MACE-MPA-0+D3(BJ) (machine-learned potential) gives Mg2CdZnO4 (space group I-42m) a volume of 12.9 Å³ per atom.